First-principles data

CaK₄F₆ in R-3c, rhombohedral was studied in DFT (r2SCAN), where its m_e* (∥ ab) equals 0.59 m0 and its c-axis electron effective mass equals 0.61 m0.

Within DFT (r2SCAN), Mo₂Ho₂C₃ in C2/m, monoclinic is found to have an average Bader volume per Ho atom of 15.1 Å³, an average Bader volume per Mo atom of 16.5 Å³ and an average Bader volume per C atom of 13.0 Å³.